Calculated properties

* SrCuO2 (Cmcm), W substituting for Cu, 25% W: vdW-DF3-opt2 DOS near EF (about ±0.4 eV) 0.202 states/eV per atom
* TaMo3S3Se5 (P3m1), neutral copper interstitial defect (Cu_i), 36-atom cell: rev-vdW-DF2 DOS near EF (about ±0.4 eV) 0.221 states/eV per atom
* Ti2Mn2Ir2ZnAl (P-4m2), neutral titanium-site vacancy (VTi) (site 2 of 2), 32-atom cell: GGA-PBEsol DOS near EF (about ±0.4 eV) 0.710 states/eV per atom, DOS spin polarization near EF -41.37 %, M_tot per cell 14.94 Bohr magnetons, largest local magnetic moment (spin contribution) 3.068 Bohr magnetons
* YCuSi (P4/nmm), neutral Cu vacancy, 24-atom cell: optPBE-vdW DOS near EF (about ±0.4 eV) 0.398 states/eV per atom
* Ag7AuAl6 (Amm2): mBEEF DOS near EF (about ±0.4 eV) 0.239 states/eV per atom
* CaMg2LaAg4 (R-3m), neutral calcium-site vacancy (VCa), 32-atom cell: HSE DOS near EF (about ±0.4 eV) 0.491 states/eV per atom
* YCo2Si2 (I4/mmm), iron-on-cobalt substitution (FeCo), 25% Fe: r²SCAN+rVV10 DOS near EF (about ±0.4 eV) 0.473 states/eV per atom
* CoNi2Sb (P4/mmm), neutral carbon interstitial defect (C_i), 32-atom cell: GGA-PBEsol DOS near EF (about ±0.4 eV) 0.783 states/eV per atom
* CoCuAl2 (Fm-3m), nickel-on-copper substitution (NiCu), 1 in 8: rev-vdW-DF2 DOS near EF (about ±0.4 eV) 0.517 states/eV per atom
* Mo2WPt6Cu3 (Cmmm): r²SCAN+rVV10 DOS near EF (about ±0.4 eV) 0.524 states/eV per atom
* Ba2Ca7 (P-31m): optB88-vdW DOS near EF (about ±0.4 eV) 1.401 states/eV per atom
* Li2Ga22Ge3 (P1), middle pair: DFT-LDA (remark: doubtful) DOS near EF (about ±0.4 eV) 0.325 states/eV per atom
* Pt (Fm-3m): HISS DOS near EF (about ±0.4 eV) 1.171 states/eV per atom
* TaW3Se8 (P-6m2), molybdenum-on-tungsten substitution (MoW) (site 2 of 2), 1 in 9: GFN1-xTB (tight binding) DOS near EF (about ±0.4 eV) 0.316 states/eV per atom
* MnFe2Si (Fm-3m), tin-on-iron substitution (SnFe), 1 in 16: r²SCAN DOS near EF (about ±0.4 eV) 0.831 states/eV per atom, DOS spin polarization near EF 2.02 %, M_tot per cell 40.76 Bohr magnetons, largest local magnetic moment (spin contribution) 2.482 Bohr magnetons
* L12 TiCo3 (Pm-3m), Ge substituting for Ti, 12.5% Ge: GGA-PBEsol DOS near EF (about ±0.4 eV) 1.370 states/eV per atom, DOS spin polarization near EF -12.96 %, M_tot per cell 5.043 Bohr magnetons, largest local magnetic moment (spin contribution) 0.273 Bohr magnetons